monoclinic Cu4In3GaO8 (P2/m, #10), at 6 GPa
functional: GGA-PBEsol
maximum distance from Ga to its first-shell neighbors: 2.038 Å
volume strain ε_V: -4.101 %

triclinic Sc8InGaAl2N12 (P-1, #2), -4.5% biaxial strain in the (001) plane
functional: GGA-PBE
maximum distance from Ga to its first-shell neighbors: 2.152 Å
ε_zz (z normal to the (001) plane): 1.968 %